First-principles data

- O5 Ru1 W1 (space group Amm2), (100) plane strained biaxially by -1.5%: WC Fermi-level density of states 0.259 states/eV per atom
- FeNbSe4 (space group Cm), -1% biaxial strain in the (100) plane: PBE+rVV10L Fermi-level density of states 0.340 states/eV per atom